Simulation summary

Calculations on a neutral palladium-on-tin antisite defect in Sn2AuPd8 (Immm, orthorhombic) (33-site supercell, all Δμ = 0 relative to the elemental phases) with PBEsol yield a formation energy E_f of 2.7 eV.